First-principles data

When a phosphorus–tin defect pair (P_Si–Sn_Si) in alpha-quartz silica (charge 0, spin 1/2, about C1 symmetry, nucleus: P with 4 O at 1.49 to 1.55 Å, part of the defect, 3.19 Å from the atom with the most spin) is calculated with PBEsol on HSE06 geometries, the net spin on the atom (in its Voronoi cell) is 0.008 electrons.